Calculated properties

[DFT (PBEsol)] Cu (Fm-3m), randomly placed Pd atoms on Cu sites, 5.8 per 100 lattice sites: shortest distance from Pd to the nearest Pd = 2.64 Å, shortest distance from Pd to the nearest Cu = 2.51 Å, shortest distance from Cu to the nearest Cu = 2.46 Å